WC predicts that RbSnP (R3m) has a cell volume per atom of 31 Å³ per atom.